DFT results

When Rb4CuAu3O8 (space group Cm, monoclinic) (P = 2 GPa) is calculated with PBEsol+DMFT, the maximum PM-phase persistent d-shell moment is 0.039 μB and the maximum short-time (τ = 0) d-shell moment is 0.827 μB.
When Ru3Co5 (space group Pmm2) is calculated with PBEsol+DMFT, the maximum PM-phase persistent d-shell moment is 0.691 μB, the maximum short-time (τ = 0) d-shell moment is 1.612 μB and the quasiparticle mass enhancement is 1.723.
When Hf2CoSi2 (space group C2/m, monoclinic) (+3% isotropic strain within the (001) plane) is calculated with PBEsol+DMFT, the maximum PM-phase persistent d-shell moment is 0.206 μB, the maximum short-time (τ = 0) d-shell moment is 1.391 μB and the quasiparticle mass enhancement is 1.191.
When VFe2Pd6 (space group Fmmm, orthorhombic) (-3% uniaxial strain parallel to [001]) is calculated with PBEsol+DMFT, the maximum PM-phase persistent d-shell moment is 2.563 μB and the maximum short-time (τ = 0) d-shell moment is 2.782 μB.
When MnCr2SnSe6 (space group R3, rhombohedral) (lattice parameters set to MnCr2GeSe6 values) is calculated with PBEsol+DMFT, the maximum PM-phase persistent d-shell moment is 4.269 μB and the maximum short-time (τ = 0) d-shell moment is 4.336 μB.
When SrVI4 (space group P2/m, monoclinic) is calculated with PBEsol+DMFT, the maximum PM-phase persistent d-shell moment is 3.019 μB and the maximum short-time (τ = 0) d-shell moment is 3.098 μB.
When Y6CoBiSb (space group P-6, hexagonal) (+1% isotropic strain within the (10-10) plane) is calculated with PBEsol+DMFT, the maximum PM-phase persistent d-shell moment is 0.235 μB, the maximum short-time (τ = 0) d-shell moment is 1.497 μB and the quasiparticle mass enhancement is 1.067.
When BaPbMnZn2As2O2 (space group I4mm, tetragonal) is calculated with PBEsol+DMFT, the maximum PM-phase persistent d-shell moment is 4.665 μB and the maximum short-time (τ = 0) d-shell moment is 4.697 μB.
When MoTa3Co7Cu (space group P3m1, trigonal) is calculated with PBEsol+DMFT, the maximum PM-phase persistent d-shell moment is 0.377 μB, the maximum short-time (τ = 0) d-shell moment is 1.796 μB and the quasiparticle mass enhancement is 1.403.
When InMnVF6 (space group P-31c, trigonal) is calculated with PBEsol+DMFT, the maximum PM-phase persistent d-shell moment is 4.912 μB and the maximum short-time (τ = 0) d-shell moment is 4.921 μB.
When Cu2MnSiS3Se (space group Cm, monoclinic) is calculated with PBEsol+DMFT, the maximum PM-phase persistent d-shell moment is 4.796 μB and the maximum short-time (τ = 0) d-shell moment is 4.818 μB.
When CrPd6In (space group P4/mmm, tetragonal) (+1.5% uniaxial strain parallel to [100]) is calculated with PBEsol+DMFT, the maximum PM-phase persistent d-shell moment is 4.109 μB and the maximum short-time (τ = 0) d-shell moment is 4.237 μB.